DFT results

1. Ti2Ni2IrCuAl2 (space group P-4m2): DFT-r2SCAN elastic shear modulus 51.0 GPa, elastic modulus 140 GPa, Poisson ratio (ν) 0.37, density 8.20 g/cc, bulk modulus 185 GPa, Ranganathan–Ostoja-Starzewski anisotropy index 6.7
2. C₇H₈KNO₃ (space group P2₁/c, monoclinic): r2SCAN+rVV10 c-axis hole effective mass 7.3 m_e, hole mass along the b-axis 18 m_e
3. Ag₂Zn₃Al₃ (space group C2/m, monoclinic): DFT-r2SCAN L* 89, colour parameter a* 1, color parameter b* -3, CIELAB chroma C* 3
4. Sc₂Al₃ (space group Fdd2, orthorhombic): DFT-r2SCAN C44 57.3 GPa, C55 65.4 GPa, C66 23.4 GPa
5. RaSrGa4O8 (space group Imm2): DFT-r2SCAN electric field gradient V_zz at Ra -25.1 ×10²¹ V/m², η of the EFG at Ra 0.34, electric field gradient V_zz at Sr -6.29 ×10²¹ V/m², η of the EFG at Sr 0.78, magnitude of the Sr quadrupole coupling constant 46.4 MHz, Sr NQR frequency ν_NQR (highest line) 7.33 MHz
6. PdCu₆Ga (space group P6̄m2, hexagonal): DFT-r2SCAN real part ε_1 of the complex permittivity for 633 nm light -16, imaginary part of the relative permittivity at 633 nm 19
7. cobalt(II) pyroarsenate (space group P1̄, triclinic): r2SCAN+U closest As–O contact distance 1.63 Å, closest Co–O contact distance 1.99 Å
8. lanthanum monoantimonide (space group P4/mmm, tetragonal): r2SCAN+rVV10 (remark: metallic, and in good metals electrons carry most of the heat) bulk-to-shear modulus ratio 4.22, speed of longitudinal sound waves 3.38 km s⁻¹, v_t 1.44 km s⁻¹, mean sound velocity v_m 1.62 km s⁻¹, Debye temperature T_D 156 K, amorphous limit of the lattice thermal conductivity 0.36 W m⁻¹ K⁻¹ [observed: LaSb (NaCl type, Fm-3m): Debye temperature 190 K (single crystal)]